First-principles data

compound	space group	case	method	remark	result
aniline adsorbed on α-cristobalite SiO2(101) with 4.9 OCH3 per nm²	-	coverage 0.61 per nm², intact	r²SCAN+rVV10	at best metastable, as a reacted form is lower in r2SCAN+rVV10	shortest hydrogen bond donated by the adsorbate's N-H group, H···O distance 1.99 Å; maximum change in C–N bond length upon adsorption -0.017 Å
β-gallium sesquioxide	C2/m	pair made of hafnium incorporated on the gallium sublattice and carbon incorporated on the oxygen sublattice, lowest formation energy configuration for each q	HSE06	the pair may not be bound; not checked against measurements	ΔE^f (q = +1, EF = Ev, hydrostatic, ΔV/V0 = -1.5%) 200 meV; ΔE^f (q = +1, EF = Ev, hydrostatic, ΔV/V0 = +1.5%) -197 meV; ΔE_form (-2% biaxial strain, (001) plane, q = +1, EF at VBM) 761 meV; ΔE_form (+2% biaxial strain, (001) plane, q = +1, EF at VBM) -605 meV; strain-induced shift in formation energy for charge state q = +1 with EF at the valence band maximum, uniaxial stress along [100], ε = -1% 140 meV; strain-induced shift in formation energy for charge state q = +1 with EF at the valence band maximum, uniaxial stress along [100], ε = +1% -131 meV
monoclinic zirconium(IV) oxide	-	pair made of nitrogen incorporated on the oxygen sublattice and nitrogen incorporated on the oxygen sublattice, charge -1, spin 1/2, on the O site with 4 Zr at a mean 2.21 Å and the O site with 4 Zr at a mean 2.21 Å, about Ci symmetry, nucleus: O with 4 Zr at 2.15 to 2.26 Å, 2.73 Å from the atom with the most spin, mean of 2 alike	HSE06	this charge is never the stable one	¹⁷O hyperfine coupling (Axx + Ayy + Azz)/3 -0.90 MHz; uniaxial hyperfine constant b of the oxygen-17 nucleus (A∥ = a + 2b) -1.14 MHz; CQ(¹⁷O) -0.73 MHz; asymmetry parameter of the electric-field-gradient (EFG) tensor 0.63; net unpaired spin inside the atomic Voronoi polyhedron 0.004 electrons; p-projected spin magnetization within the atom's PAW sphere 0.005 electrons
zinc blende SiGe	-	sulfur incorporated on the silicon sublattice, an ordered alloy, charge +1, spin 1/2, about Td symmetry, nucleus: Ge with 4 Si at 2.39 to 2.40 Å, 3.93 Å from the atom with the most spin, mean of 12 alike	HSE06	-	net unpaired spin inside the atomic Voronoi polyhedron 0.002 electrons
GaAl₃P₄	P4̄3m	arsenic incorporated on the aluminum sublattice, ordered alloy, chemical potentials referenced to the elemental phases	HSE06	not checked against measurements	formation energy for EF in the middle of the band gap 3.06 eV; equilibrium charge state for a mid-gap Fermi level 1 e; E_form at the VBM (q = +2) 0.92 eV; E_form at the VBM (q = +1) 1.91 eV; E_form at the VBM (q = 0) 3.35 eV
a-InGaZnO (In:Ga:Zn = 4:1:1)	-	O atom (bonded to 1 In, 1 Ga and 1 Zn; to 2 In and 1 Ga without the defect; 1.99 Å from the defect) at an O vacancy (charge +2; the missing O was bonded to 2 In, 1 Ga and 1 Zn; nearest metals Zn at 2.2 Å, Ga at 2.3 Å, In at 2.5 Å, In at 2.5 Å and Ga at 3.2 Å)	HSE06 on r²SCAN geometries	such values missed their lab check; a learned potential made the glass; includes a lasting rearrangement of the glass; the sign means little, as η is near 1	¹⁷O quadrupole coupling constant (C_Q) -5.26 MHz
cadmium(II) telluride	F4̄3m	tensile loading in the [210] direction, uniaxial stress state	r²SCAN	-	minimum phonon frequency over q-points commensurate with a small supercell at a tensile strain of 20% (excluding acoustic modes at Γ, imaginary given as negative) 0.78 THz
luzonite-type Ga₃AlAs₄	-	rhodium incorporated on the aluminum sublattice, chemically ordered alloy	DD-RSH-CAM	a lower state may be missing; a charge may not be stable	zero-phonon transition energy for electron capture by the q = +1 defect 1.34 eV
wurtzite aluminium nitride	P6₃mc	pair made of a nitrogen interstitial and germanium incorporated on the aluminum sublattice, charge -2, Cs symmetry, local vibrational mode: the highest of 2, mostly of atoms other than the defect's N	HSE06 at r²SCAN's lattice	-	harmonic vibrational frequency 1043 cm⁻¹
SiO₂/GaN(11̄00)	-	Ga atom (bonded to 3 N at 1.93 to 1.96 Å; 1.9 Å from the defect's centre; 4.4 Å into the GaN from the interface) (the lower in binding energy of 2 such) at an N vacancy (charge +1; 3.4 Å into the GaN from the interface) in a stack	r²SCAN ΔSCF on HSE06 geometries	atoms' shifts narrowly missed their lab check; one small model of the interface	defect-induced shift in the Ga 2p binding energy of the same atom 0.44 eV
interstitial Ni in 42% H a-SiC:H	-	q = +1, average of the lowest-energy sites of the cells	r²SCAN	the glass is a bond-switching model	total spin magnetic moment 1 μB
amorphous indium gallium oxide with an atomic In:Ga ratio of 3:1	-	O atom (bonded to 3 In and 1 Ga; 2.95 Å from the defect) at an O vacancy (charge 0; the missing O was bonded to 4 In; nearest metals In at 1.7 Å, In at 2.3 Å, In at 2.6 Å, In at 2.7 Å and Ga at 2.9 Å)	r²SCAN	such values missed their lab check; a learned potential made the glass; it may ionize in a larger cell	¹⁷O quadrupole coupling constant (C_Q) -3.19 MHz; EFG tensor asymmetry 0.86